We ran DFT-LDA on the (001) surface of galena (PbS) (space group Fm-3m) (8.9 Å film) (remark: doubtful: it includes the strain energy of another functional's geometry) and found that its γ_surf is 0.38 J m⁻².
We ran RPBE on the (110) surface of chalcopyrite BeSiN2 (space group I-42d) (10.1 Å film) and found that its electron affinity χ is 3.54 eV.
We ran PBEsol+D3 on a 2D form of In3Sb3Se2STe6 (remark: doubtful) and found that its electron affinity χ is 4.85 eV.
When a (010)-oriented titanium dioxide-II surface (d_slab = 8.4 Å) is calculated with SCAN, the electron affinity χ is 4.55 eV. As measured, TiO2 (rutile, P42/mnm) has an electron affinity of 4 eV (single crystal, vacuum-reduced n-type, derived using Au work function 4.9 eV, Au Schottky barrier height).
We ran DFT (PBEsol) on a (11-20)-oriented Ge7C surface (space group P3m1) (d_slab = 5.7 Å) and found that its γ_surf is 0.57 J m⁻².
When the point defect V_{O}^0 in KPd2O3 (space group R-3m) (24-atom host supercell) is calculated with r2SCAN meta-GGA, the avg. 1NN radial relaxation around the defect (+ outward, − inward) is -0.077 Å and the maximum host-atom displacement Δr_max is 0.150 Å.
We ran vdW-DF-C09 on a 2D form of Zr3Se2S4 (space group P-1) (1 ML) and found that its ionization energy is 6.16 eV.
When the point defect I_{Se} (next to 3 Sn) in SnPtSe4 (space group P-3m1) (1 in every 16 substituted) is calculated with PBE+D3(BJ), the electronic density of states near the Fermi level (within about 0.4 eV) is 0.264 states/eV per atom.
When a 2D form of PtCdSb3 (space group I4mm) (1 ML) is calculated with DFT (PBE), the computed E_gap is 0.00 eV.
When HfSn2SSe5 (space group Cm) is calculated with rev-vdW-DF2, the volume is 25.6 A^3/atom.
When a (100)-oriented MoPt2-type VNi2 surface (d_slab = 3.7 Å) is calculated with DFT-LDA (remark: doubtful: it includes the strain energy of another functional's geometry), the γ_surf is 3.21 J m⁻².
When YSc2In3N6 (space group C2/m) is calculated with r2SCAN meta-GGA, the cell length a is 14.42 Å, the unit cell dimension b is 3.314 Å, the c-axis lattice parameter is 6.519 Å, the crystallographic density Dx is 6.662 g/cm3, the mean distance to the closest neighbouring atom is 2.279 Å and the lattice angle β of the conventional cell is 103.7 degrees.